First-principles data

We ran r2SCAN meta-GGA on Ti8Au3N6 [P63/mmc] and found that its density is 8.78 g/cm^3, its decomposition energy (negative if stable) is 28 meV/atom, its cohesion energy is 5.99 eV per atom and its density of states at the Fermi level is 0.44 per eV per atom. We ran DFT-LDA on Zn4Cu2Pt12Ir9 [P-31m] and found that its volume is 14 Å3/atom. We ran r2SCAN meta-GGA on Mg16Sb8N23Cl (1 0 1) [P1] (remark: may be polar) and found that its E_surf is 1.3 J/m2. We ran r2SCAN meta-GGA on CdPd3 [P63/mmc] and found that its density is 11.26 g/cm^3, its decomposition energy (negative if stable) is 19 meV/atom, its cohesion energy is 3.62 eV per atom and its density of states at the Fermi level is 1.06 per eV per atom. We ran the study of a defect (r²SCAN+rVV10, against HSE06's band edges, with one trapped carrier's self-interaction removed) on N on O's site in GaAs3O6 [P31c] and found that its defect formation enthalpy at mid-gap EF under the growth conditions most favourable to the defect is 2.23 eV. We ran r2SCAN meta-GGA on Ni3LuB2 (1 0 0) [Cmmm] (without spin polarization) and found that its E_surf is 2.2 J/m2. We ran r2SCAN meta-GGA on Al2Th [I41/amd] and found that its net magnetization is 0.0 μ_B/atom. When InSi18As6 [P-31m] is calculated with r2SCAN meta-GGA, the weighted surface energy of the Wulff shape is 0.24 J/m2, the fraction of the Wulff shape covered by the predominant {hkl} family is 80 %, the flatness of the crystal's equilibrium form is 7.5, the degree of elongation of the equilibrium particle shape is 1, the Wulff crystal sphericity is 0.50 and the E_f of a 5 nm nanoparticle is 0.078 eV per atom. When Al9Cu2Y3 (1 0 3) [Immm] is calculated with r2SCAN meta-GGA, the E_surf is 1.4 J/m2. We ran r2SCAN meta-GGA on ZrCr4N5 (10-17) [R-3m] and found that its WF is 3.4 eV. When PtNi (10-10) [P63/mmc] is calculated with r2SCAN meta-GGA, the non-dissociative H2O adsorption energy with the r2SCAN functional is -0.63 eV. When Ac3S4 [I-43d] is calculated with r2SCAN meta-GGA, the ΔHf is -2.4 eV per atom.